Computed values

[PBE0-D3(BJ)] the gas-phase reaction In(NMe2)2(OiPr) → In(NMe2)2 + OiPr (remark: not checked against measurements): bond dissociation enthalpy at 298 K = 280.3 kJ/mol, ΔS_rxn at 298 K and 1 bar = 181 J/(mol K)
[r2SCAN-D4//PBE0-D3(BJ)] gas-phase reaction SiCl(NH2)3 → SiCl(NH2)2 + NH2 (remark: not checked against measurements): bond dissociation enthalpy at 298 K = 436.4 kJ/mol
[PBE0-D3(BJ)] gas-phase reaction AlMe2 → AlMe + Me (remark: not checked against measurements): bond dissociation enthalpy at 298 K = 196.9 kJ/mol, ΔS_rxn at 298 K and 1 bar = 123 J/(mol K)
[PBE0-D3(BJ)] gas-phase reaction GeH2Cl2 → GeH2Cl + Cl: bond dissociation enthalpy at 298 K = 394.1 kJ/mol, ΔS_rxn at 298 K and 1 bar = 140 J/(mol K)
[ωB97M-V//PBE0-D3(BJ)] gas-phase reaction Ir(Me-amd)(CO)2 → Ir(CO)2 + Me-amd, Me-amd: N,N'-dimethylacetamidinato (remark: not checked against measurements; unsure, as CCSD(T) disagrees; spin-orbit coupling is treated only roughly): bond dissociation enthalpy at 298 K = 396.8 kJ/mol, Δ_rG (298 K, 1 bar) = 344 kJ/mol, Δ_rG (500 K, 1 bar) = 305 kJ/mol, Δ_rG (700 K, 1 bar) = 267 kJ/mol
[PBE0-D3(BJ)] the gas-phase reaction Hf(NEt2)4 → Hf(NEt2)3 + NEt2 (remark: not checked against measurements): bond dissociation enthalpy at 298 K = 375.1 kJ/mol, ΔS_rxn at 298 K and 1 bar = 212 J/(mol K)
[PBE0-D3(BJ)] gas-phase reaction W(OMe)6 → W(OMe)5 + OMe (remark: not checked against measurements): bond dissociation enthalpy at 298 K = 306.0 kJ/mol, ΔS_rxn at 298 K and 1 bar = 201 J/(mol K)
[ωB97M(2)//PBE0-D3(BJ)] gas-phase reaction LaHCl2 → LaCl2 + H (remark: not checked against measurements): bond dissociation enthalpy at 298 K = 284.6 kJ/mol